DFT results

## β-Ga₂O₃(010) surface without terminating groups, etch step PF3(g) → F (on 2 Ga) + PF2 (on 1 Ga and 1 O), with the surface's Ga-O parted (PF3 breaking its P-F bond), periodic slab with a lateral area of 1.37 nm²
r²SCAN+rVV10 results
remark: the saddle covers only a later part of the step; the surface is metastable, as it has a lower form; charges from the smooth valence density
AIM atomic charge of the reacting Ga at the TS geometry: 1.92 e
AIM atomic charge of the reacting O at the TS geometry: -1.38 e
AIM atomic charge of the reacting P at the TS geometry: 2.49 e
AIM atomic charge of the reacting F at the TS geometry: -0.74 e